DFT results

Formula  Case  Functional  Mayer bond order of the additional C–Zn bond between the two reactants  Hirshfeld group charge Q of the atoms originating from the first reactant [e]
ligand-exchange intermediate for B(CH$_2$CH$_3$)$_2$(CH$_3$)(g) + Zn(C$_2$H$_5$)$_2$(g) → B(CH$_2$CH$_3$)$_3$(g) + Zn(C$_2$H$_5$)(CH$_3$)(g)  singlet, with both the old and the new bonds  ωB97X-D3(BJ)  0.19  -0.24